formula, symmetry, system, functional, remark, E_form [eV]
TiGe3O8, P2/m, "neutral Ge-on-Ti antisite, 48-atom cell, from the pure elements", PBEsol, -, 4.35
Sr₂SnSb₂ (strontium tin antimonide), "P4/mbm, #127", "neutral Sn vacancy defect, 30-atom supercell, referenced to the pure elements", PBEsol, doubtful, 0.34
BaIn₂Te₄ (barium indium telluride), "P4/nbm, #125", "neutral Te vacancy defect, 28-atom supercell, referenced to the pure elements", r²SCAN, -, 2.02
SrZn₄Si₃ (strontium zinc silicide), "P4/mmm, #123", "neutral Zn vacancy defect, 32-atom supercell, referenced to the pure elements", MACE-MPA-0 (machine-learned potential), -, 0.46